First-principles data

When a C atom (in C2H4; bonded to 2 H and C, and to 2 Ta of the surface; one of 2 alike) of the adsorbed product of the step Et* → CH2=CH2* + H* (earlier: Et is adsorbed alone) on pristine tantalum (110) substrate (coverage 0.81 per nm²) is calculated with r2SCAN+rVV10 (remark: the product may have lower forms), the smallest bond length d(C–H) is 1.10 angstrom, the largest bonded C–H distance is 1.14 angstrom, the length of the C–C bond is 1.53 angstrom, the smallest r(C–Ta) to a substrate atom is 2.24 angstrom, the d_max(C–Ta) to the surface is 2.43 angstrom and the z coordinate relative to the highest non-hydrogen atom of the slab without adsorbate is 1.8 angstrom. When a C atom (bonded to 3 H and N; one of 4 alike) of intact adsorbed SiMe2(NMe2)2 on clean (110)-oriented InP surface (coverage 0.68 per nm²) is calculated with r2SCAN+rVV10, the smallest bond length d(C–H) is 1.09 angstrom, the largest bonded C–H distance is 1.10 angstrom, the d(C–N) is 1.45 angstrom and the z coordinate relative to the highest non-hydrogen atom of the slab without adsorbate is 3.7 angstrom. We ran r2SCAN+rVV10 on a C atom (in C4H10Al; bonded to 3 H and C; one of 2 alike) of the adsorbed product of the step O-H* + AlEt3 → O-AlEt2* + C2H6 on OH-terminated m-ZrO2(001) (7.5 bridging OH nm⁻²) (coverage 0.93 per nm²) (remark: the product may have lower forms) and found that its smallest bond length d(C–H) is 1.09 angstrom, its largest bonded C–H distance is 1.10 angstrom, its length of the C–C bond is 1.54 angstrom and its z coordinate relative to the highest non-hydrogen atom of the slab without adsorbate is 2.7 angstrom. When a C atom (bonded to 2 H, C and Ru, and to W of the surface) of intact adsorbed RuCpEt(CO)2 on pristine tungsten (110) substrate (coverage 0.88 per nm²) is calculated with r2SCAN+rVV10, the smallest bond length d(C–H) is 1.09 angstrom, the largest bonded C–H distance is 1.18 angstrom, the length of the C–C bond is 1.52 angstrom, the d(C–Ru) is 2.14 angstrom, the carbon–tungsten bond distance to the surface is 2.47 angstrom and the z coordinate relative to the highest non-hydrogen atom of the slab without adsorbate is 2.7 angstrom. We ran r2SCAN+rVV10 on a C atom (in CH3; bonded to 3 H, and to 2 Rh of the surface) of the adsorbed product of the step AlMe3 → AlMe2* + Me* on bare Rh(111) (coverage 1.01 per nm²) (remark: the product may have lower forms) and found that its smallest bond length d(C–H) is 1.09 angstrom, its largest bonded C–H distance is 1.16 angstrom, its smallest r(C–Rh) to a substrate atom is 2.12 angstrom, its d_max(C–Rh) to the surface is 2.35 angstrom and its z coordinate relative to the highest non-hydrogen atom of the slab without adsorbate is 1.9 angstrom. When a C atom (in a molecule with no bond to the surface; bonded to 2 H and 2 C; one of 2 alike) of intact adsorbed Ru(EtCp)2 on bare MgO(100) (coverage 0.71 per nm²) is calculated with r2SCAN+rVV10, the smallest bond length d(C–H) is 1.09 angstrom, the largest bonded C–H distance is 1.10 angstrom, the min. C-C bond distance is 1.50 angstrom, the maximum bond distance r_max(C–C) is 1.52 angstrom and the z coordinate relative to the highest non-hydrogen atom of the slab without adsorbate is 4.5 angstrom. We ran r2SCAN+rVV10 on a C atom (in C9H17N2Zr; bonded to 3 H and N; one of 4 alike) of the adsorbed product of the step O-H* + ZrCp(NMe2)3 → O-Zr(C5H5)(NMe2)2* + HNMe2 on hydroxylated monoclinic HfO2(-111), with 2.3 terminal OH, 2.3 bridging OH and 2.3 H2O per nm² (coverage 0.76 per nm²) (remark: the product may have lower forms) and found that its smallest bond length d(C–H) is 1.09 angstrom, its largest bonded C–H distance is 1.11 angstrom, its d(C–N) is 1.45 angstrom and its z coordinate relative to the highest non-hydrogen atom of the slab without adsorbate is 2.1 angstrom. When a C atom (in C3H9Si; bonded to 3 H and Si, and to Ru of the surface; one of 2 alike) of the adsorbed product of the step SiMe3(NMe2) → SiMe3* + NMe2* on pristine ruthenium (0001) substrate (coverage 0.99 per nm²) is calculated with r2SCAN+rVV10 (remark: the product may have lower forms), the smallest bond length d(C–H) is 1.09 angstrom, the largest bonded C–H distance is 1.13 angstrom, the d(C–Si) is 1.93 angstrom, the carbon–ruthenium bond distance to the surface is 2.51 angstrom and the z coordinate relative to the highest non-hydrogen atom of the slab without adsorbate is 2.6 angstrom. When a C atom (bonded to 2 H, N and C; C-N 1.46 Å, C-C 1.53 Å; one of 2 alike) of intact adsorbed Hf(NEt2)4 on pristine molybdenum (110) substrate (coverage 0.65 per nm²) is calculated with r2SCAN+rVV10, the smallest bond length d(C–H) is 1.08 angstrom, the largest bonded C–H distance is 1.10 angstrom and the z coordinate relative to the highest non-hydrogen atom of the slab without adsorbate is 5.7 angstrom. We ran r2SCAN+rVV10 on a C atom (bonded to 2 H, N and C; one of 4 alike) of intact adsorbed SiH2(NEt2)2 on dried amorphous SiO2, with strained, exposed Si and 1.4 free OH per nm² (coverage 0.69 per nm²) (remark: one small patch, and a learned potential made the glass; the surface is metastable, as it has a lower form; at best metastable, as a reacted form is lower) and found that its smallest bond length d(C–H) is 1.09 angstrom, its largest bonded C–H distance is 1.10 angstrom, its d(C–N) is 1.47 angstrom, its length of the C–C bond is 1.52 angstrom and its z coordinate relative to the highest non-hydrogen atom of the slab without adsorbate is 2.3 angstrom. We ran r2SCAN+rVV10 on a C atom (bonded to 3 H and C; one of 2 alike) of intact adsorbed iPrOH on bare Pt(111) (coverage 0.94 per nm²) and found that its smallest bond length d(C–H) is 1.09 angstrom, its largest bonded C–H distance is 1.10 angstrom, its length of the C–C bond is 1.51 angstrom and its z coordinate relative to the highest non-hydrogen atom of the slab without adsorbate is 3.4 angstrom. When a C atom (in C2H6N; bonded to 3 H and N; C-N 1.42 Å) of reacted HfCp(NMe2)3 (split into C9H17HfN2 (on Al and N) and C2H6N (on Al)) on clean (10-10)-oriented AlN surface (coverage 0.59 per nm²) is calculated with r2SCAN+rVV10 (remark: other products may be lower), the smallest bond length d(C–H) is 1.09 angstrom, the largest bonded C–H distance is 1.16 angstrom and the z coordinate relative to the highest non-hydrogen atom of the slab without adsorbate is 2.1 angstrom. When a C atom (in C9H24HfN3; bonded to 2 H, N and C; one of 3 alike) of the adsorbed product of the step O-H* + Hf(NEtMe)4 → O-Hf(NEtMe)3* + HNEtMe on chlorinated α-Al2O3(0001), with 5.1 terminal Cl and 5.1 bridging OH per nm² (coverage 0.73 per nm²) is calculated with r2SCAN+rVV10 (remark: the product may have lower forms), the smallest bond length d(C–H) is 1.09 angstrom, the largest bonded C–H distance is 1.10 angstrom, the d(C–N) is 1.48 angstrom, the length of the C–C bond is 1.52 angstrom and the z coordinate relative to the highest non-hydrogen atom of the slab without adsorbate is 2.8 angstrom. When a C atom (in C2H4; bonded to 2 H and C, and to Cu of the surface; one of 2 alike) of the adsorbed product of the step Et* → CH2=CH2* + H* (earlier: Et is adsorbed alone) on pristine copper (111) substrate (coverage 1.14 per nm²) is calculated with r2SCAN+rVV10 (remark: the product may have lower forms), the smallest bond length d(C–H) is 1.08 angstrom, the largest bonded C–H distance is 1.09 angstrom, the length of the C–C bond is 1.38 angstrom, the carbon–copper bond distance to the surface is 2.19 angstrom and the z coordinate relative to the highest non-hydrogen atom of the slab without adsorbate is 2.3 angstrom. We ran r2SCAN+rVV10 on a C atom (bonded to 3 H and B, and to Ni of the surface) of intact adsorbed BMe3 on bare NiSi(010), in the setting Pnma, whose b is the shortest axis (coverage 0.89 per nm²) (remark: the thin slab distorts; the surface is metastable, as it has a lower form) and found that its smallest bond length d(C–H) is 1.09 angstrom, its largest bonded C–H distance is 1.14 angstrom, its d(C–B) is 1.62 angstrom, its carbon–nickel bond distance to the surface is 2.22 angstrom and its z coordinate relative to the highest non-hydrogen atom of the slab without adsorbate is 2.3 angstrom. When a C atom (bonded to 3 H and C; one of 2 alike) of intact adsorbed iPrOH on pristine palladium (111) substrate (coverage 0.95 per nm²) is calculated with r2SCAN+rVV10, the smallest bond length d(C–H) is 1.09 angstrom, the largest bonded C–H distance is 1.10 angstrom, the length of the C–C bond is 1.51 angstrom and the z coordinate relative to the highest non-hydrogen atom of the slab without adsorbate is 3.2 angstrom.